Simulation summary

Q: What does DFT-r2SCAN give for cubic double perovskite TaAlSr2O6 (at 600 K)?
A: The CV/V is 3.25 MJ/(m³ K).